{"compound": "InGaZnO4 (amorphous, low density, 4.75 g/cm³)", "system": "In atom (bonded to 6 O at 2.11 to 2.30 Å), melt-quench model no. 2, without defects", "method": "LAK on r2SCAN geometries", "remark": "such values missed their lab check, which had only other elements; a learned potential made the glass", "C_Q(¹¹⁵In) [MHz]": 211}